First-principles data

- B33 HfPt: DFT (PBE) electronic density of states near the Fermi level (within about 0.2 eV) 0.470 states/eV per atom, mean Fermi speed 4.181 10⁵ m/s
- TaNbC2 (P4/mmm), -1% biaxial strain in the (110) plane: DFT (r2SCAN) electronic density of states near the Fermi level (within about 0.2 eV) 0.316 states/eV per atom, mean Fermi speed 9.167 10⁵ m/s
- LiLaZn4Ge4 (P4mm, No. 99), uniaxial [110] strain of +3%: TPSS electronic density of states near the Fermi level (within about 0.2 eV) 0.192 states/eV per atom
- Hg5Al3 (C2, No. 5): DFT (PBEsol) (remark: doubtful) electronic density of states near the Fermi level (within about 0.2 eV) 0.328 states/eV per atom
- Ti4TaN5 (Immm, No. 71): DFT (PBEsol) electronic density of states near the Fermi level (within about 0.2 eV) 0.427 states/eV per atom
- PtPd3Ge2Si2 (Pm, No. 6), P = 4 GPa: LAK electronic density of states near the Fermi level (within about 0.2 eV) 0.224 states/eV per atom
- PtNiAl3 (P3m1, No. 156), (11-20)-plane biaxial strain: -1.5%, cell clamped out of plane: optB88-vdW electronic density of states near the Fermi level (within about 0.2 eV) 0.204 states/eV per atom
- CoNi3Ge2Si2 (Pm, No. 6), shear strain of +6.75% between the [001] and [010] directions: DFT (PBEsol) electronic density of states near the Fermi level (within about 0.2 eV) 0.303 states/eV per atom, total energy per atom referenced to zero strain 18.90 meV/atom, stress in shear 7.143 GPa
- Ag2I3 (R-3c, No. 167): DFT (r2SCAN) electronic density of states near the Fermi level (within about 0.2 eV) 1.083 states/eV per atom
- MnP-type iron monophosphide: DFT (PBEsol) (remark: doubtful) electronic density of states near the Fermi level (within about 0.2 eV) 0.261 states/eV per atom
- NbSi (Cmmm, No. 65): DFT (PBEsol) electronic density of states near the Fermi level (within about 0.2 eV) 0.517 states/eV per atom, mean Fermi speed 7.211 10⁵ m/s
- TaCrP8 (C2, No. 5): TPSS electronic density of states near the Fermi level (within about 0.2 eV) 0.251 states/eV per atom